Simulation summary

At the RPBE level, Ga grain-boundary diffusion in fcc Rh along the Σ5 (210)[001] symmetric tilt boundary (remark: the same calculation in r2SCAN missed its lab check) shows an energy change on segregation from the lowest-energy site in bulk Rh (negative if energetically favourable) of -0.43 eV.